Calculated properties

compound, system, theory, remark, result
one F atom replacing one O atom in amorphous In-Ga-Zn oxide (In:Ga:Zn atomic ratio 1:2:1), "charge -1, as a fluoride ion, with two electrons trapped near it, with F bonded to Ga at 2.09 Å, Zn at 2.09 Å, In at 2.26 Å, Zn at 2.45 Å", r2SCAN, "a learned potential made the glass; in a larger cell the conduction band may take its electrons; the ion has left its site, so it's more like an interstitial near a neutral vacancy", highest harmonic wavenumber of the defect with the host atoms frozen 373 cm⁻¹; net Bader charge of that fluorine atom -0.81 e
O_i in a-In-Ga-Zn-O (In:Ga:Zn = 1:3:2), "charge -2, as an oxide ion, with O bonded to Ga at 1.86 Å, Ga at 2.02 Å, In at 2.16 Å", r2SCAN, a learned potential made the glass, highest harmonic wavenumber of the defect with the host atoms frozen 631 cm⁻¹; net Bader charge of that oxygen atom -1.34 e
"Cl-doped amorphous In-Zn-O (one Cl_O, In:Zn = 1:3)", "charge -1, as a chloride ion, with two electrons trapped near it, with Cl bonded to Zn at 2.36 Å, Zn at 2.43 Å, Zn at 2.50 Å, In at 2.81 Å", r2SCAN, a learned potential made the glass; in a larger cell the conduction band may take its electrons, highest harmonic wavenumber of the defect with the host atoms frozen 257 cm⁻¹; net Bader charge of that chlorine atom -0.68 e
F on O's site in amorphous Ga-Zn oxide (Ga:Zn = 5:1), "charge -1, as a fluoride ion, with two electrons trapped near it, with F bonded to Ga at 1.83 Å, Ga at 2.14 Å", r2SCAN, a learned potential made the glass, highest harmonic wavenumber of the defect with the host atoms frozen 514 cm⁻¹; net Bader charge of that fluorine atom -0.79 e
F on O's site in amorphous In-Ga-Zn oxide (In:Ga:Zn = 3:1:1), "charge +1, as a fluoride ion, with F bonded to Ga at 1.92 Å, Ga at 2.25 Å, In at 2.57 Å", r2SCAN, a learned potential made the glass, highest harmonic wavenumber of the defect with the host atoms frozen 374 cm⁻¹; net Bader charge of that fluorine atom -0.79 e
O_i in a-In-Ga-Zn-O (In:Ga:Zn = 3:1:2), "charge -2, as an oxide ion, with O bonded to Zn at 1.93 Å, In at 2.15 Å, In at 2.15 Å, In at 2.16 Å", r2SCAN, a learned potential made the glass, highest harmonic wavenumber of the defect with the host atoms frozen 586 cm⁻¹; net Bader charge of that oxygen atom -1.28 e
F on O's site in amorphous In-Ga-Zn oxide (In:Ga:Zn = 10:1:1), "charge -1, as a fluoride ion, with two electrons trapped near it, with F bonded to In at 2.19 Å, In at 2.23 Å, In at 2.37 Å", r2SCAN, a learned potential made the glass; in a larger cell the conduction band may take its electrons, highest harmonic wavenumber of the defect with the host atoms frozen 351 cm⁻¹; net Bader charge of that fluorine atom -0.80 e
substitutional F at the O site in amorphous InGaZnO₄, "+1 charge state, F as fluoride coordinated to Ga (1.85 Å) and Zn (2.03 Å)", r2SCAN, a learned potential made the glass, highest harmonic wavenumber of the defect with the host atoms frozen 469 cm⁻¹; net Bader charge of that fluorine atom -0.77 e
"N-doped amorphous In-Ga-O (one N_O, In:Ga = 1:5)", "charge -1, as a nitride ion, with N bonded to Ga at 1.78 Å, Ga at 1.86 Å, In at 2.07 Å", r2SCAN, a learned potential made the glass, highest harmonic wavenumber of the defect with the host atoms frozen 889 cm⁻¹; net Bader charge of that nitrogen atom -1.59 e
substitutional F at the O site in amorphous Ga₂O₃, "charge -1, as a fluoride ion, with two electrons trapped near it, with F bonded to Ga at 2.00 Å, Ga at 2.02 Å", r2SCAN, "a learned potential made the glass; the ion has left its site, so it's more like an interstitial near a neutral vacancy", highest harmonic wavenumber of the defect with the host atoms frozen 406 cm⁻¹; net Bader charge of that fluorine atom -0.82 e
interstitial F in amorphous In-Zn oxide (In:Zn = 1:2), "charge -1, as a fluoride ion, with F bonded to Zn at 2.03 Å, In at 2.33 Å, In at 2.36 Å", r2SCAN, a learned potential made the glass, highest harmonic wavenumber of the defect with the host atoms frozen 382 cm⁻¹; net Bader charge of that fluorine atom -0.82 e
substitutional F at the O site in amorphous In₂O₃, "q = +1, fluoride, d(F–In) = 2.19 Å, 2.26 Å, 2.44 Å", r2SCAN, a learned potential made the glass, highest harmonic wavenumber of the defect with the host atoms frozen 372 cm⁻¹; net Bader charge of that fluorine atom -0.81 e